Calculated properties

Task: estimate the PBEsol result for F$_{O}$ (next to 2 Ru and 1 W) in RuWO$_{5}$ (No. 38) (5% F-doped).
Answer: electronic DOS in a window of about ±0.4 eV centered on the Fermi energy 0.225 states/eV per atom

Task: estimate the LDA result for Zn$_{Li}$ in LiRuGa$_{2}$ (No. 225) (1/8 substitution).
Answer: electronic DOS in a window of about ±0.4 eV centered on the Fermi energy 0.409 states/eV per atom

Q: What does PBE give for Ti$_{Zr}$ (site 3 of 3) in HfZrN$_{2}$ (No. 156) (16.7% Ti-doped)?
A: The electronic DOS in a window of about ±0.4 eV centered on the Fermi energy is 0.341 states/eV per atom.

Task: estimate the PBEsol result for Sb substituting for Si in Ti3Co3GeSi2 (P-62m) (16.7% Sb).
Answer: electronic DOS in a window of about ±0.4 eV centered on the Fermi energy 0.748 states/eV per atom

Task: estimate the PBEsol result for a neutral Al interstitial in D019 YAl3 (P63/mmc) (24-atom cell).
Answer: electronic DOS in a window of about ±0.4 eV centered on the Fermi energy 0.303 states/eV per atom

Task: estimate the PBEsol result for the (11-20) surface of nickeline (NiAs) (P63/mmc) (5.5 Å film).
Answer: electronic DOS in a window of about ±0.4 eV centered on the Fermi energy 0.657 states/eV per atom

Q: What does r2SCAN+rVV10 give for ZrCuSiAs (No. 129)?
A: The electronic DOS in a window of about ±0.4 eV centered on the Fermi energy is 0.168 states/eV per atom.

Task: estimate the PBEsol result for Ir$_{2}$NiSi$_{6}$ (No. 12).
Answer: electronic DOS in a window of about ±0.4 eV centered on the Fermi energy 0.265 states/eV per atom